Simulation summary

Crystal & Symmetry & Case & Functional & Remark & Net moment [μB/atom] & experiment \\
\hline
triclinic CuV2O6 & P-1 & uniaxial strain ∥ [001]: +1% & PBEsol & - & 0.1 & - \\
tetragonal MnFeSe2 & P-4m2 & uniaxial strain ∥ [001]: -1.5% & HSE06+D3(BJ) & - & 1.7 & - \\
CoNi12Ag3 & P4/mmm & - & HSE06 & doubtful: the cells may be in different spin or electronic states, so their differences needn't come from the stated change & 0.7 & - \\
orthorhombic Ir3Co & Imm2 & moments aligned in the same direction & PBEsol & - & 0.6 & - \\
cubic HfFeRhIn & F-43m & cell parameters taken from HfFeRhAl & AM05 & - & 0.0 & - \\
tetragonal GdCu2O4 & I4_1/a & - & vdW-DF-cx+U & - & 1.1 & - \\
rhombohedral FeCu2Au & R-3m & - & LDA & - & 0.6 & - \\
tetragonal UFe2Ge2 & I4/mmm & uniaxial strain ∥ [001]: +1% & PBEsol+SOC & - & 0.2 & - \\
tetragonal Mn2FeGaN & P4/mmm & - & WC & - & 1.5 & - \\
rhombohedral BiFeO3 & R3c & -2% (11-20) biaxial strain & PBEsol+SOC & - & 0.0 & BiFeO3 (perovskite): saturation moment per atom = 0.01 μB (in a saturating field, 5 K, weak ferromagnetism of canted antiferromagnet, epitaxial film, SQUID magnetometry) \\
VFeCoGa & F-43m & +1.6% uniaxial strain along [001], other dimensions held & PBEsol & - & 0.2 & - \\
tetragonal Ni2AuZn & P4/mmm & under an applied pressure of 5 GPa & r2SCAN & - & 0.2 & - \\